Simulation summary

crystal; space group; method; strongest infrared line wavenumber [cm^-1]; maximum IR mode intensity [km/mol]; total infrared intensity [km/mol]; frequency of the highest polar LO mode [cm^-1]
monoclinic manganese(IV) sulfate; C2/m, No. 12; r²SCAN+U+rVV10 and HSE06; 992; 3097; 8806; 1377